DFT results

amorphous SiO₂ with 4.1 OH/nm², reaction O-H* + Ru(tmm)(CO)3 → O-Ru(CO)3(tmm·H)* (Ru(tmm)(CO)3 = tricarbonyl(trimethylenemethane)ruthenium) at a full inhibitor layer of pivalic acid (bound by tBuCOOH + OH* → C5H9O2* + H2O; 2.8 per nm²), less one molecule per cell,, slab cell with a surface area of 1.45 nm² | r2SCAN+rVV10 (remark: an unconfirmed saddle; one patch of a glass that a learned potential made; the slab has a lower form) | partial charge of the reacting O atom at the transition state from Bader analysis -1.51 e | partial charge of the reacting H atom at the transition state from Bader analysis 0.31 e | partial charge of the reacting Ru atom at the transition state from Bader analysis 0.98 e | partial charge of the reacting C atom at the transition state from Bader analysis -0.20 e